First-principles data

Q: What does HSE03 give for MgCd2ZnSe4 [R3m, no. 160]?
A: The calculated energy band gap is 1.66 eV.